- RbI3 (space group Pnma): mBEEF (remark: doubtful: it includes the strain energy of another functional's geometry) energy of formation -1.06 eV per atom [expt.: formation enthalpy = -82.8 kcal/mol (298 K)]